First-principles data

Calculations on an In atom (bonded to 4 O and 1 H; to 5 O without the defect; 2.13 Å from the defect) at an O vacancy holding two H (charge 0; as two H on metals; the missing O was bonded to 3 In and 1 Zn; nearest metals Zn at 1.9 Å, In at 2.2 Å, In at 2.2 Å, In at 2.3 Å and Ga at 3.1 Å) in amorphous InGaZnO4 (cooled at 3 K/ps) with HSE06 on r2SCAN geometries (remark: such values missed their lab check, which had only other elements; a learned potential made the glass) yield a ¹¹⁵In nuclear quadrupole coupling constant (C_Q) of 192 MHz.
Calculations on an In atom (bonded to 5 O; to 6 O without the defect; 2.04 Å from the defect) at an O vacancy holding one H (charge -1; as H on metal; the missing O was bonded to 1 In and 2 Ga; nearest metals Ga at 1.7 Å, Ga at 1.9 Å, In at 2.0 Å, In at 3.2 Å and Ga at 3.2 Å) in amorphous oxide of In and Ga in the atomic ratio 3:1 with HSE06 on r2SCAN geometries (remark: such values missed their lab check, which had only other elements; a learned potential made the glass; it may ionize in a larger cell; metals trap two of the electrons, and in HSE06 such forms are almost never as stable as charge +1; the sign means little, as η is near 1) yield a ¹¹⁵In nuclear quadrupole coupling constant (C_Q) of 122 MHz.